With DD-PBE0 on HSE06 geometries, we obtain for Cu on Hf's site in monoclinic HfO2 in P21/c (charge 0, spin 1/2, about C1 symmetry, nucleus: Hf with 7 O at 2.04 to 2.24 Å, 2.09 Å from the atom with the most spin) (remark: hardly checked against measurements for such a metal; a lower, rearranged state exists; the isotropic part lacks core polarization) an isotropic component of the ¹⁷⁷Hf hyperfine tensor of -19.7 MHz and a ¹⁷⁷Hf dipolar HFC A_dip (A∥ = A_iso + 2A_dip) of -0.76 MHz.